## monoclinic Al4GeO8 (space group C2/m)
r²SCAN results
E_form: -2.97 eV per atom

## tetragonal Al2GeSe (space group I-42d)
r²SCAN results
E_form: -0.44 eV per atom